Simulation summary

We ran r2SCAN on NdCu4Ag (F-43m) and found that its ε″ (interband, 3 eV) is 10 and its ε″ (interband, 5 eV) is 7.2.

We ran r2SCAN on HfTiNb (C2/m) and found that its ε″ (interband, 0.5 eV) is 102, its ε″ (interband, 0.75 eV) is 74, its ε″ (interband, 1 eV) is 57, its ε″ (interband, 1.25 eV) is 36, its ε″ (interband, 1.5 eV) is 25 and its ε″ (interband, 2 eV) is 20.

When Pd2PtSb (F-43m) is calculated with r2SCAN, the ε″ (interband, 3 eV) is 8.1 and the ε″ (interband, 5 eV) is 5.8.

When BaSnSe2F (P4/nmm) is calculated with r2SCAN+rVV10, the ε″ (interband, 3 eV) is 8.9 and the ε″ (interband, 5 eV) is 4.5.

When filled skutterudite TbRu4P12 is calculated with r2SCAN, the ε″ (interband, 0.5 eV) is 9.2, the ε″ (interband, 0.75 eV) is 13, the ε″ (interband, 1 eV) is 5.3, the ε″ (interband, 1.25 eV) is 4.9, the ε″ (interband, 1.5 eV) is 4.3 and the ε″ (interband, 2 eV) is 12.

We ran r2SCAN+rVV10 on Sr3Ag2As4 (C2/m) and found that its ε″ (interband, 3 eV) is 13 and its ε″ (interband, 5 eV) is 5.7.

We ran r2SCAN on MgRhPtIn (F-43m) and found that its ε″ (interband, 0.5 eV) is 39, its ε″ (interband, 0.75 eV) is 26, its ε″ (interband, 1 eV) is 21, its ε″ (interband, 1.25 eV) is 19, its ε″ (interband, 1.5 eV) is 17 and its ε″ (interband, 2 eV) is 13.

When Ti3Au2Al (P4/mmm) is calculated with r2SCAN, the ε″ (interband, 0.5 eV) is 54, the ε″ (interband, 0.75 eV) is 44, the ε″ (interband, 1 eV) is 26, the ε″ (interband, 1.25 eV) is 24, the ε″ (interband, 1.5 eV) is 21 and the ε″ (interband, 2 eV) is 17.

When Hf2TaZn (P4/mmm) is calculated with r2SCAN, the ε″ (interband, 3 eV) is 14 and the ε″ (interband, 5 eV) is 10.

When Ca2IrZn3Ga4 (P-4m2) is calculated with r2SCAN, the ε″ (interband, 0.5 eV) is 60, the ε″ (interband, 0.75 eV) is 41, the ε″ (interband, 1 eV) is 42, the ε″ (interband, 1.25 eV) is 28, the ε″ (interband, 1.5 eV) is 22 and the ε″ (interband, 2 eV) is 14.

We ran r2SCAN on ZrZn (Pnma) and found that its ε″ (interband, 3 eV) is 12 and its ε″ (interband, 5 eV) is 6.3.

We ran r2SCAN on SrAg4Zn2 (I4/mmm) and found that its ε″ (interband, 3 eV) is 5.1 and its ε″ (interband, 5 eV) is 4.2.